Simulation summary

[r2SCAN with the RPA's correction] HoPt7 (Fm-3m), neutral Pt vacancy: RPA-corrected E_f(V_Pt) = 1.27 eV